Compound & Space group & System & Theory & Remark & Result \\
\hline
β-Si₃N₄ & - & Cd at the Si position & r²SCAN & - & number of unpaired electrons in the -1 charge state 1; number of unpaired electrons in the -2 charge state 0.0 \\
gas-phase dissociative ionization e⁻ + iPrOH → CH3CHOH + CH3⁺ + 2 e⁻ & - & parent molecule: isopropanol & CCSD(T)//ωB97X-D3(BJ) & - & 0 K thermochemical threshold energy 13.48 eV \\
dissociative electron attachment to gas-phase FeOF₂ yielding F⁻ and FeOF & - & - & ωB97M-V//ωB97X-D3(BJ) & not checked against measurements; the double hybrid and the other functionals disagree; a ground state's spin is unsure & 0 K thermochemical threshold energy 0.09 eV \\
a shorted capacitor of polar (Pca21) Hf0.5Zr0.5O2 (001) between Ni(110) electrodes & - & 8 cation planes thick, ordered alloy, fcc Ni strained to fit the film, abrupt single-domain model, polarization counted from cubic fluorite, at the interface that the polarization points toward & r2SCAN+rVV10 & not checked against measurements; the film reconstructed here & number of contacts from film Hf to electrode Ni, normalized by interface area 15.1 per nm²; shortest Hf(film)–Ni(electrode) distance 2.57 Å; average Hf–Ni contact length (Hf in the film, Ni in the electrode) 3.12 Å \\
CoAl intermetallic & Pm3̄m & one O atom captured by the Al monovacancy & r2SCAN+rVV10 on rescaled r2SCAN geometries & not checked against measurements; run without spin, though r2SCAN would give the crystal moments; run without spin, though it lies lower with spin & log10 of the vacancy concentration per host atom required to trap 50% of the O at 100 °C -27.4; log10 of the vacancy concentration per host atom required to trap 50% of the O at 400 °C -15.5; log10 of the vacancy concentration per host atom required to trap 50% of the O at 800 °C -10.1 \\
a-InGaZnO₄ cooled at a rate of 270 × 10¹² K/s & - & O atom (neighbours Ga at 1.82 Å (which has 4 O), Zn at 1.93 Å (4 O), In at 2.11 Å (4 O); 2.73 Å from the defect) at an O vacancy (charge +1; the missing O was bonded to 1 In and 3 Zn; nearest metals In at 1.8 Å, Zn at 2.2 Å, Zn at 2.4 Å, Zn at 2.5 Å and Ga at 3.5 Å) & r²SCAN & not checked against measurements; a learned potential made the glass; it may ionize in a larger cell; this form is never the stable one in HSE06 & isotropic component of the ¹⁷O hyperfine tensor -83.0 MHz; principal ¹⁷O HFCC (smallest in magnitude) -73.0 MHz; principal ¹⁷O hyperfine coupling constant of intermediate magnitude -73.0 MHz; oxygen-17 principal hyperfine parameter A of largest magnitude -102 MHz \\
generalized stacking fault at half of the 1/6[112̄] displacement on (111) in a random fcc Al₀.₉₁₇Ga₀.₀₈₃ alloy & - & without segregation & r²SCAN & not checked against measurements & generalized stacking fault energy per unit area 186 mJ/m² \\
unsupported (1̄11) nanosheet comprising 6 cationic layers of m-HfO₂ (P21/c) & - & bare, doped with 2 Sm for Hf and 1 O vacancy per 44 Å² cell, dopants in the middle layers & LDA on r2SCAN+rVV10 geometries & not checked against measurements & solution energy (taking up bixbyite Sm2O3 and giving off monoclinic HfO2) 0.764 eV per Sm; absolute change in vacuum-level offset upon doping 0.57 eV \\